Calculated properties

the reaction CoH(PF3)4* → CoH(PF3)3* + PF3* on Co/Si-terminated CoSi(100) precovered with 20.5 Co per nm², 1.56 nm² cell by optB88-vdW//rev-vdW-DF2 (remark: the same calculation in rev-vdW-DF2 missed its lab check on clean surfaces' barriers; the path may rise further; only an estimate, as no saddle converged; further bonds break past the saddle) → ETS relative to the gas-phase reactant -0.66 eV
dissociation of adsorbed CoH(PF3)4 into Co(PF3)4* and H* on Si-terminated CoSi2(111) bearing 2.7 N(CH3)2 per nm², 1.49 nm² cell by RPBE//rev-vdW-DF2 → ETS relative to the gas-phase reactant 1.09 eV, transition-state energy relative to that on the clean surface, both referenced to the gas phase -0.50 eV
elementary step Si2H6* → 2 SiH3* on a tetragonal MoSi2(112) slab with Si termination and 6.5 Br/nm² preadsorbed, 1.24 nm² cell by RPBE//rev-vdW-DF2 (remark: the layer has a lower arrangement that the search missed; the surface itself rearranges; DFT didn't follow the whole path) → ETS relative to the gas-phase reactant 3.06 eV, transition-state energy relative to that on the clean surface, both referenced to the gas phase 2.12 eV
reaction Ru(Me-amd)2(CO)2* → Ru(CH3NC(CH3)NCH2)(Me-amd)(CO)2* + H* on Ru(10-15) precovered with 11.8 H per nm², 1.69 nm² cell, Me-amd: N,N'-dimethylacetamidinate by optB88-vdW//rev-vdW-DF2 (remark: the same calculation in rev-vdW-DF2 missed its lab check on clean surfaces' barriers; any barrier to entering the layer is left out) → ETS relative to the gas-phase reactant -2.94 eV
dissociation of adsorbed IrCl(CO)3 into adsorbed Ir(CO)3 and Cl on Cl-precovered Ir(111) (6.8 Cl atoms per nm²), 1.03 nm² cell by RPBE//rev-vdW-DF2 (remark: the barrier may be too high, as the path starts above the reactants' lowest state; the saddle has no imaginary mode on a rigid slab) → ETS relative to the gas-phase reactant 1.37 eV, transition-state energy relative to that on the clean surface, both referenced to the gas phase 2.82 eV
reaction NiCp2* → Ni(Cp)* + (Cp)* on Ni/Si-terminated NiSi(111) precovered with 1.3 (Cp) per nm², 1.54 nm² cell by rev-vdW-DF2 (remark: this method missed its lab check on clean surfaces' barriers; any barrier to entering the layer is left out; the saddle is mainly another motion than the bond's breaking) → ETS relative to the gas-phase reactant -0.42 eV
N2H4* → NH2NH* + H* on Mo(321) precovered with 12.6 NH/nm², 1.11 nm² cell by RPBE//rev-vdW-DF2 (remark: any barrier to entering the layer is left out) → ETS relative to the gas-phase reactant 0.39 eV
decomposition HCOOH* → HCO* + OH* at 1.7 (EtCp) nm⁻² precoverage on Rh(211), 1.78 nm² cell by r²SCAN+rVV10//rev-vdW-DF2 (remark: the same calculation in rev-vdW-DF2 missed its lab check on clean surfaces' barriers; any barrier to entering the layer is left out; the slab's lower magnetic state isn't used) → ETS relative to the gas-phase reactant -0.64 eV
reaction SiH3N(CH3)2* → N(CH3)2* + SiH3* on Si-terminated IrSi(011) (axes b < a < c) precovered with 3.8 N(CH3)2 per nm², 1.57 nm² cell by RPBE//rev-vdW-DF2 (remark: the layer rearranges into a higher form than its reference, and a lower one may exist; any barrier to entering the layer is left out; only an estimate, as no saddle converged) → ETS relative to the gas-phase reactant 1.89 eV
surface reaction AlCl3* → AlCl2* + Cl* on the (110) face of NiAl with mixed Al–Ni termination and 2.4 preadsorbed OCH(CH3)CH2N(CH3)2 per nm², 1.64 nm² cell, dmap: 1-dimethylamino-2-propoxide by r²SCAN+rVV10//rev-vdW-DF2 (remark: the same calculation in rev-vdW-DF2 missed its lab check on clean surfaces' barriers; the layer has a lower arrangement that the search missed; the saddle has no imaginary mode on a rigid slab; the layer rearranges into a higher form than its reference, and a lower one may exist; any barrier to entering the layer is left out) → ETS relative to the gas-phase reactant -2.14 eV
the reaction TiCpCl3* → TiCl3* + (Cp)* on Al-terminated γ-TiAl(110) precovered with 7.3 Cl per nm², 1.37 nm² cell by optB88-vdW//rev-vdW-DF2 (remark: the same calculation in rev-vdW-DF2 missed its lab check on clean surfaces' barriers; the surface itself rearranges; the program warned about an electronic state; counts from the reactant's rearranged layer; the search may have missed a lower arrangement of the layer; may include a further rebuilding of the surface; the layer is metastable; a lower path may have been missed; only an estimate, as no saddle converged) → ETS relative to the gas-phase reactant 1.30 eV
reaction Al(acac)(CH3)2* → Al(CH3)2* + acac* on Al/Cu-terminated θ-CuAl2(101), acac: acetylacetonate by RPBE//rev-vdW-DF2 (remark: the barrier may be far too high, as the path may not begin at the reactant's lowest pose; DFT didn't follow the whole path) → ETS relative to the gas-phase reactant 1.16 eV